Simulation summary

formula, space group, functional, Γ-point frequency of the computational cell's topmost phonon branch [1/cm]
ordered Si0.375Ge0.625, P-43m, GGA-PBE, 390.3
K2PbO3, Cmcm, SevenNet-0 (machine-learned potential), 569.4